First-principles data

Tl2SnS3 (C2/m) was studied in HSE06 with spin-orbit coupling, where its HSE06 direct–fundamental gap difference including SOC equals 0.28 eV and its spin–orbit lowering of the HSE06 gap E_g equals 0.24 eV.
HfSb2Se5 (P-3m1) was studied in HSE06 with spin-orbit coupling, where its HSE06 direct–fundamental gap difference including SOC equals 0.34 eV and its spin–orbit lowering of the HSE06 gap E_g equals 0.01 eV.
As4HgZn (F222) was studied in HSE06 with spin-orbit coupling, where its HSE06 direct–fundamental gap difference including SOC equals 0.57 eV and its spin–orbit lowering of the HSE06 gap E_g equals 0.06 eV.
Within HSE06 with spin-orbit coupling, ClIN2Zr2 (R3m) is found to have a HSE06 direct–fundamental gap difference including SOC of 1.19 eV and a spin–orbit lowering of the HSE06 gap E_g of 0.41 eV.
Ag2SiAs2 (I-42d) was studied in HSE06 with spin-orbit coupling, where its HSE06 direct–fundamental gap difference including SOC equals 0.00 eV and its spin–orbit lowering of the HSE06 gap E_g equals 0.01 eV.
Within HSE06 with spin-orbit coupling, Ge2PbS3 (P21/c) is found to have a HSE06 direct–fundamental gap difference including SOC of 0.20 eV and a spin–orbit lowering of the HSE06 gap E_g of 0.23 eV.
As7CsK2P4 (P-1) was studied in HSE06 with spin-orbit coupling, where its HSE06 direct–fundamental gap difference including SOC equals 0.08 eV and its spin–orbit lowering of the HSE06 gap E_g equals 0.00 eV.
CaPd2I6 (C2/m) was studied in HSE06 with spin-orbit coupling, where its HSE06 direct–fundamental gap difference including SOC equals 0.22 eV and its spin–orbit lowering of the HSE06 gap E_g equals 0.06 eV.
Within HSE06 with spin-orbit coupling, LiPaP2 (P21/c) is found to have a HSE06 direct–fundamental gap difference including SOC of 0.33 eV and a spin–orbit lowering of the HSE06 gap E_g of 0.03 eV.
As2Zn (I4122) was studied in HSE06 with spin-orbit coupling, where its HSE06 direct–fundamental gap difference including SOC equals 0.42 eV and its spin–orbit lowering of the HSE06 gap E_g equals 0.02 eV.
alpha-GeSe (Pnma) was studied in HSE06 with spin-orbit coupling, where its HSE06 direct–fundamental gap difference including SOC equals 0.09 eV and its spin–orbit lowering of the HSE06 gap E_g equals 0.01 eV.
Hg2GeSe4 (I-4) was studied in HSE06 with spin-orbit coupling, where its HSE06 direct–fundamental gap difference including SOC equals 0.00 eV and its spin–orbit lowering of the HSE06 gap E_g equals 0.14 eV.
Within HSE06 with spin-orbit coupling, KNaTe2 (P63/mmc) is found to have a HSE06 direct–fundamental gap difference including SOC of 0.00 eV and a spin–orbit lowering of the HSE06 gap E_g of 0.28 eV.
Be2K2S4Te (C2/m) was studied in HSE06 with spin-orbit coupling, where its HSE06 direct–fundamental gap difference including SOC equals 0.12 eV and its spin–orbit lowering of the HSE06 gap E_g equals 0.02 eV.
AlAs2Li3 (Ibam) was studied in HSE06 with spin-orbit coupling, where its HSE06 direct–fundamental gap difference including SOC equals 0.31 eV and its spin–orbit lowering of the HSE06 gap E_g equals 0.05 eV.
kesterite-type Ag2GeS4Zn was studied in HSE06 with spin-orbit coupling, where its HSE06 direct–fundamental gap difference including SOC equals 0.00 eV and its spin–orbit lowering of the HSE06 gap E_g equals 0.01 eV.
As4CuInSi2 (I-4) was studied in HSE06 with spin-orbit coupling, where its HSE06 direct–fundamental gap difference including SOC equals 0.08 eV and its spin–orbit lowering of the HSE06 gap E_g equals 0.06 eV.
LiPa3S8 (Amm2) was studied in HSE06 with spin-orbit coupling, where its HSE06 direct–fundamental gap difference including SOC equals 0.11 eV and its spin–orbit lowering of the HSE06 gap E_g equals 0.19 eV.
Within HSE06 with spin-orbit coupling, As2Na2Pd (Cmcm) is found to have a HSE06 direct–fundamental gap difference including SOC of 0.21 eV and a spin–orbit lowering of the HSE06 gap E_g of 0.00 eV.
Within HSE06 with spin-orbit coupling, Al2HgTe4 (I-4) is found to have a HSE06 direct–fundamental gap difference including SOC of 0.00 eV and a spin–orbit lowering of the HSE06 gap E_g of 0.30 eV.
Within HSE06 with spin-orbit coupling, alpha-SnSe (Pnma) is found to have a HSE06 direct–fundamental gap difference including SOC of 0.19 eV and a spin–orbit lowering of the HSE06 gap E_g of 0.03 eV.
Within HSE06 with spin-orbit coupling, Ag3AuBr4 (P-42m) is found to have a HSE06 direct–fundamental gap difference including SOC of 0.00 eV and a spin–orbit lowering of the HSE06 gap E_g of 0.14 eV.
Within HSE06 with spin-orbit coupling, HgMo3Se4Te2 (P-6m2) is found to have a HSE06 direct–fundamental gap difference including SOC of 0.47 eV and a spin–orbit lowering of the HSE06 gap E_g of 0.02 eV.
AuCl (P42/ncm) was studied in HSE06 with spin-orbit coupling, where its HSE06 direct–fundamental gap difference including SOC equals 0.07 eV and its spin–orbit lowering of the HSE06 gap E_g equals 0.14 eV.